Zn2Zr4S (C2/m) / r²SCAN (remark: metallic, and in good metals electrons carry most of the heat) / Pugh's ductility index (B/G): 2.41 / compressional wave velocity: 5.31 km/s / speed of sound (transverse waves): 2.74 km/s / Debye-averaged speed of sound: 3.07 km/s / Debye temperature θD: 340 K / amorphous limit of the lattice thermal conductivity: 0.83 W m-1 K-1
Ru3V3Si2 (R3m) / r²SCAN (remark: metallic, and in good metals electrons carry most of the heat) / Pugh's ductility index (B/G): 2.08 / compressional wave velocity: 7.09 km/s / speed of sound (transverse waves): 3.84 km/s / Debye-averaged speed of sound: 4.29 km/s / Debye temperature θD: 546 K / amorphous limit of the lattice thermal conductivity: 1.5 W m-1 K-1